Calculated properties

## Si, interstitial Mn atom, charge +1, spin 2, about C3v symmetry, nucleus: Si with 4 Si at 2.35 to 2.36 Å, 4.53 Å from the atom with the most spin, mean of 6 alike
PBEsol on HSE06 geometries results
remark: the isotropic part lacks core polarization
isotropic ²⁹Si hyperfine coupling a: -2.58 MHz
axial ²⁹Si hyperfine coupling b (A∥ = a + 2b): -0.28 MHz